Computed values

Ti2TaGe2 in P4/mbm by TASK -> electronic density of states near the Fermi level (within about 0.4 eV) 0.422 states/eV per atom